DFT results

Al(CH3CH(CH2)CH3)3 adsorbed on Al-terminated RuAl(100) precovered with 1.2 dmbd per nm², 1.61 nm² cell, dmbd: 2,3-dimethylbutadiene | r2SCAN+rVV10//rev-vdW-DF2 (remark: the same calculation in rev-vdW-DF2 missed its lab check on clean surfaces) | Ead (negative = bound): -1.16 eV
α-Al2O3(0001) hydroxylated to 15.3 bridging OH/nm², reaction O-H* + TiCp(NMe2)3 → O-Ti(C5H5)(NMe2)2* + HNMe2 (first ligand exchange), 1.37 nm² cell | r2SCAN+rVV10 (remark: this method missed its lab check on barriers; a lower path may exist) | Ea (from the adsorbed state): 1.53 eV | TS energy relative to isolated reactants: 0.49 eV | reverse barrier from the adsorbed products: 0.08 eV
Mo(110), with half a layer of O in threefold hollows (2×1), C atom (bonded to 2 H, N and C; one of 4 alike) of intact adsorbed Hf(NEtMe)4, coverage 0.55 per nm² | r2SCAN ΔSCF on r2SCAN+rVV10 geometries (remark: its lab check passed, but had no case like this; at best metastable, as a reacted form is lower) | C 1s core-level binding energy relative to EF (calibrated against one experimental peak): 284.84 eV
regular Hf–O bond near the HfO2/Si(001) interface, 1.7 Å into the amorphous HfO2 from interface 1, the upper (001) face of Si against HfO2, total charge 0, reaction: among the atoms of Hf-O + HF, a step that breaks Si-O, O-Hf, O-H and Hf-F and forms Si-F, O-H and O-Hf | HISS + transition-state theory with a kT/h prefactor (remark: one path at one site in one model; a more direct path may be much lower; not checked against measurements) | log10(kf/s⁻¹) with zero-point energy correction at 125 °C: -19.9 | log10(kf/s⁻¹) with zero-point energy correction at 400 °C: -6.3 | log10 of the backward rate constant in s⁻¹, including ZPE correction, at 125 °C: -0.5 | log10 of the backward rate constant in s⁻¹, including ZPE correction, at 400 °C: 5.2
gas-phase abstraction Rh(C2H4)2(acac) + NH2 → Rh(CH3C(O)CHC(CH2)O)(C2H4)2 + NH3, acac: acetylacetonate | transition-state theory with Eckart tunneling on PBE0-D3(BJ)//ωB97X-D3(BJ) (remark: not checked against measurements) | log10 of the high-pressure-limit rate constant (cm³ molecule⁻¹ s⁻¹) at 100 °C: -14.2 | log10 of the high-pressure-limit rate constant (cm³ molecule⁻¹ s⁻¹) at 200 °C: -14.0 | log10 of the high-pressure-limit rate constant (cm³ molecule⁻¹ s⁻¹) at 300 °C: -13.8 | log10 of the high-pressure-limit rate constant (cm³ molecule⁻¹ s⁻¹) at 400 °C: -13.7
HfO2/SiO2 on strained Si0.5Ge0.5(001) lattice-matched in plane to Si, Si atom (bonded to 2 O at 1.64 to 1.66 Å, 1 Si at 2.31 Å and 1 Ge at 2.33 Å; bonded to the added O; 0.8 Å into the Si0.5Ge0.5 from the Si0.5Ge0.5/SiO2 interface at the channel's upper face) at a Si dangling bond (backed by one Ge, one O and one Si) with added OH (charge 0; 0.2 Å into the amorphous SiO2 from the Si0.5Ge0.5/SiO2 interface at the channel's upper face) in a stack | r2SCAN ΔSCF on HSE06 geometries (remark: atoms' shifts narrowly missed their lab check; one small model of the interface; the alloy is an ordered stand-in; the frozen core made Si's shifts 12% too large in test molecules) | Si 2p binding energy shift referenced to the average in the interior of defect-free Si0.5Ge0.5: 1.49 eV
Hf(CH3OH)(MeCp)2(NH2) adsorbed on Hf/N-terminated HfN(100) | rev-vdW-DF2 (remark: some starts fell apart, so it may be short-lived) | longest carbon-carbon bond length in the adsorbate: 1.50 Å | longest intra-adsorbate Hf-C bond length: 2.68 Å | length of the Hf–O bond in the adsorbed state: 2.42 Å | length of the C–O bond in the adsorbed state: 1.46 Å | length of the Hf–N bond in the adsorbed state: 2.22 Å
CaO [Fm-3m], in tension along [111], other stresses relaxed | r²SCAN (remark: past the first instability in r2SCAN) | elastic strain energy per atom under a tensile strain of 35%: 937.6 meV atom⁻¹ | elastic strain energy per atom under a tensile strain of 37.5%: 1055.1 meV atom⁻¹ | elastic strain energy per atom under a tensile strain of 40%: 1175.4 meV atom⁻¹ | elastic strain energy per atom under a tensile strain of 42.5%: 1298.0 meV atom⁻¹ | elastic strain energy per atom under a tensile strain of 45%: 1422.2 meV atom⁻¹ | elastic strain energy per atom under a tensile strain of 47.5%: 1547.3 meV atom⁻¹
a single Pb adatom on Rh(100) | transition-state theory on RPBE with r2SCAN+rVV10's prefactor (remark: the same calculation in r2SCAN+rVV10 missed its lab check on barriers) | rate constant k_hop(25 °C) per path, easiest direction: 41000 s⁻¹ | rate constant k_hop(100 °C) per path, easiest direction: 1.4e+06 s⁻¹ | rate constant k_hop(250 °C) per path, easiest direction: 7.5e+07 s⁻¹ | rate constant k_hop(400 °C) per path, easiest direction: 6.9e+08 s⁻¹
amorphous In-Zn-O with In:Zn = 5:1, In atom (bonded to 5 O; 3.01 Å from the defect) at interstitial H (charge +1; as a hydroxyl; nearest metals Zn at 2.5 Å, In at 2.6 Å, In at 2.6 Å, In at 3.0 Å and Zn at 3.2 Å) | r²SCAN (remark: such values missed their lab check, which had only other elements; a learned potential made the glass) | quadrupole coupling constant C_Q of ¹¹⁵In: -80 MHz | EFG tensor asymmetry: 0.43
threefold-coordinated As with a dangling bond (bonded to one Al, one Ga and one In) near the interface of Al2O3 on As-terminated (001) In0.5Ga0.5As, 1.0 Å into the In0.5Ga0.5As from interface 2, the lower As-terminated (001) face of In0.5Ga0.5As against Al2O3, total charge 0, reaction: As-H → bare As + H on a nearby anion | HSE06 + transition-state theory with a kT/h prefactor (remark: one path at one site in one model; may include a change elsewhere in the stack; more than one step, with one saddle converged; not checked against measurements) | log10(kf/s⁻¹) with zero-point energy correction at 125 °C: 1.3 | log10(kf/s⁻¹) with zero-point energy correction at 400 °C: 6.3 | log10 of the backward rate constant in s⁻¹, including ZPE correction, at 125 °C: 7.0 | log10 of the backward rate constant in s⁻¹, including ZPE correction, at 400 °C: 9.7
O interstitial near the amorphous HfO2/amorphous In3GaZn2O8 interface, 4.3 Å into the amorphous In3GaZn2O8 from interface 2, bonded to 2 In + 2 Zn at charge +2, bonded to 3 In + 1 Zn at charge -2 | HSE (remark: one site in one model; the glass itself may hold the carrier; includes a wider rearrangement of the stack; the defect moves or rebonds away from this site; not converged with the cell's size; this method missed its lab check) | +1/-2 trap level above the valence band edge of amorphous In3GaZn2O8: 1.35 eV | EC − Et (+1/-2, a-In3GaZn2O8): 0.91 eV | +1/-2 trap level above the valence band edge of amorphous HfO2: 1.49 eV | EC − Et (+1/-2, a-HfO2): 4.07 eV